Calculations on Hg3ZnSe4 (R3m) with HSE06 yield an atomic volume of 28 Å³ per atom.
With MS-PBEl, we obtain for Mg2TiTaN4 (P2/m) (remark: doubtful: it includes the strain energy of another functional's geometry) a formation energy per atom of -1.2 eV atom⁻¹.
Calculations on Ga2BP3 (Imm2) with MACE-MPA-0+D3(BJ) (machine-learned potential) yield an atomic volume of 17 Å³ per atom.
With PBEsol, we obtain for ZrTi3B4 (Pmm2) a Debye characteristic temperature from elastic data of 834.4 K.
Calculations on Ta2TiW5 (Pmm2) with r²SCAN yield a ρ(300 K) of 67 μΩ·cm.
With TPSS, we obtain for Fe2CoZn (P4mm) a D(E) averaged from about 0.2 eV below to about 0.2 eV above EF of 0.732 states/eV per atom, a mean magnitude of the group velocity on the Fermi surface of 2.582 10⁵ m/s, a spin polarisation of the electronic states near the Fermi level of -54.94 % and a maximum spin magnetic moment on a single atom of 2.592 Bohr magnetons.
Calculations on CaPdAgGa (R3m) with PBEsol yield a lowest optical phonon frequency at Γ (imaginary shown as negative) of 75.73 cm⁻¹, a phonon-limited basal-plane resistivity at room temperature of 12.46 μΩ·cm, a c-axis electron-phonon resistivity at room temperature of 39.93 μΩ·cm, an electron-phonon coupling constant λ of 0.585 and an electronic mean free path at room temperature of 6.395 nm.
With r2SCAN+D3(BJ), we obtain for Ga4Al4TeSe7 (P3m1) (+2% uniaxial strain along [11-20]) a lowest optical phonon frequency at Γ (imaginary shown as negative) of 12.31 cm⁻¹.
Experimentally, SnO2 (P42/mnm) has a band gap of 3.6 eV (n-type). Calculations on rutile SnO2 (under biaxial strain of +3% in the (100) plane, other dimensions fixed) with M08-SO yield a computed lowest direct bandgap of 5.340 eV.
Calculations on In6BiSbTe4 (C2/m) with PBEsol yield a D(E) averaged from about 0.4 eV below to about 0.4 eV above EF of 0.360 states/eV per atom.
Calculations on Zr6Si2P (P-62m) with PET-MAD-S 1.6 (machine-learned potential) yield an atomic volume of 20 Å³ per atom.
Calculations on In3AlP2As2 (Amm2) (uniaxial strain ∥ [001]: +1.5%) with r2SCAN+D3(BJ) yield an atomic volume of 25 Å³ per atom.
Calculations on GaAlNP (R3m) with TPSS yield an atomic volume of 16 Å³ per atom.
Calculations on Al3PAs2 (I-4m2) (+2% (001) biaxial strain) with PBEsol+D3 yield a total energy per atom referenced to zero strain of 5.796 meV per atom and an average in-plane normal stress (+ tensile, − compressive) of 2.097 GPa.
With optB88-vdW, we obtain for ScSbSe (I4/mmm) a computed bandgap of 0.0 eV.
With HSE06, we obtain for Sn6Si3Ge (R3m) (at 3 GPa) an atomic volume of 28 Å³ per atom.
With r²SCAN, we obtain for CoNiB2 (Amm2) (pressurized to 4 GPa) a longest Co–X distance (X = first-shell neighbor) of 2.126 Å and a relative change in volume ΔV/V0 of -1.308 %.
With r²SCAN, we obtain for RbKAgAs (P21/m) an atomic volume of 31 Å³ per atom.
With SOGGA11, we obtain for Ga5Al2As4Sb3 (R3m) a formation energy per atom of -0.2 eV atom⁻¹.
Calculations on VNi2Ag (P4/mmm) with HSE06 yield a lowest optical phonon frequency at Γ (imaginary shown as negative) of 98.37 cm⁻¹.
With r2SCAN+D3(BJ)-ATM, we obtain for RbAuSeS2 (C2/c) a direction-averaged hole mass mh (harmonic mean) of 1.355 m₀.
With HSE12s, we obtain for VGaRu2 (P4/mmm) (remark: without LO-TO splitting) a top zone-centre optical mode of 282 cm⁻¹.
Calculations on ScHfZnSn (P4mm) with PET-OMat-S (machine-learned potential) yield a lowest optical phonon frequency at Γ (imaginary shown as negative) of 75.26 cm⁻¹.
Calculations on Ag2SnPbBr6 (Cm) (+2% biaxial strain in the (001) plane) with r²SCAN yield a computed lowest direct bandgap of 2.984 eV.